DFT results

r2SCAN predicts that PaIr3 [Pm-3m] has a ΔE_f of -0.89 eV per atom.